Computed values

r2SCAN on HSE06 geometries gives the F–Ge complex (FO–GeLa) in hexagonal La$_2$O$_3$ [P$\bar{3}$m1] (charge -1, spin 1/2, on the O site with 4 La at a mean 2.39 Å, about C1 symmetry, nucleus: La with 7 O at 2.35 to 2.81 Å, 3.9 Å from the atom with the most spin) (remark: this charge is never the stable one; the isotropic part lacks core polarization) an A$_{iso}$(¹³⁹La) of 18.7 MHz and an anisotropic ¹³⁹La hyperfine coupling constant b (A∥ = a + 2b) of 2.03 MHz.